Computed values

Crystal  Symmetry  Case  Functional  Remark  ΔE_sub [eV]
TaV3Te8  P-6m2  Se substituting for Te (site 4 of 4), 1 in 24  MACE-MPA-0 (machine-learned potential)  doubtful: it includes the strain energy of another functional's geometry  -0.61
A15 Mo₃Pt  Pm-3n  gold dopant on a platinum site (Au_{Pt}), substituted fraction x = 1/8  r2SCAN+rVV10  -  1.10
monoclinic Sc₆SiSe₃S₂  C2/m  titanium dopant on a scandium site (Ti_{Sc}) (site 2 of 2), substituted fraction x = 1/18  HSE06  doubtful: it includes the strain energy of another functional's geometry  1.46
hexagonal lanthanum aluminum germanide  P6₃/mmc  silicon dopant on an aluminum site (Si_{Al}), substituted fraction x = 1/12  r2SCAN  -  0.47
monoclinic Mg-In compound Mg₅In  C2/m  calcium dopant on a magnesium site (Ca_{Mg}) (site 3 of 3), substituted fraction x = 1/45  HSE06  -  -0.03
CaRh6Ge3Sb  P-6m2  In substituting for Ge, 1 in 9  PBEsol  -  1.20
triclinic In₄GaBAs₆  P1  aluminum dopant on a boron site (Al_{B}), substituted fraction x = 1/4  PET-OMat-S (machine-learned potential)  -  -2.70
monoclinic LaYSiO₅  Pc  antimony dopant on a silicon site (Sb_{Si}) (site 1 of 2), substituted fraction x = 1/4  optB86b-vdW  doubtful: it includes the strain energy of another functional's geometry  6.55
triclinic titanium tantalum carbide Ti₂Ta₂C₃  P-1  tin dopant on a tantalum site (Sn_{Ta}), substituted fraction x = 1/8  HSE06  -  5.47
rhombohedral cobalt(II) selenide  R3m  phosphorus dopant on a selenium site (P_{Se}), substituted fraction x = 1/15  PET-OMat-S (machine-learned potential)  -  -0.40
tetragonal SrTaNO₂  P4mm  phosphorus dopant on a nitrogen site (P_{N}), substituted fraction x = 1/6  r2SCAN  -  2.20
orthorhombic Sc-Pt-Ga compound Sc₂Pt₂Ga  Immm  silicon dopant on a gallium site (Si_{Ga}), substituted fraction x = 1/6  r2SCAN+D3(BJ)-ATM+SOC  doubtful: it includes the strain energy of another functional's geometry  -0.01
CdZn7S5Se3  P3m1  Sb substituting for S (site 2 of 5), 1 in 15  MACE-MPA-0 (machine-learned potential)  -  2.14
La2CuAl6Si4  R-3m  Ca substituting for La, 1 in 8  SG4  doubtful: it includes the strain energy of another functional's geometry  0.72
Sc6ZnSnN8  P-42m  Hf substituting for Sc (site 2 of 3), 1 in 12  PET-MAD-S 1.6 (machine-learned potential)  -  -0.24
TiTe2  P63mc  Bi substituting for Te (site 1 of 2), 1 in 16  optPBE-vdW  -  1.26